PBE run on indium aluminum oxide InAlO3 (R-3c) finished: harmonic mean of the directional hole effective masses = 2.050 m_0